{"compound": "diamond-cubic germanium", "space_group": "Fd-3m, cubic", "system": "(Sb(Ge) + V(Ge)) complex, at the measured lattice, charge -1, spin 1, about C3v symmetry, nucleus: Sb with 3 Ge at 2.66 Å, part of the defect, 3.36 Å from the atom with the most spin", "method": "DD-PBE0 on HSE06 geometries", "remark": "the ground state is unsure; probably depends on the cell's size", "quadrupole coupling eQVzz/h of ¹²¹Sb [MHz]": 81.6, "net spin on the atom (in its Voronoi cell) [electrons]": 0.013}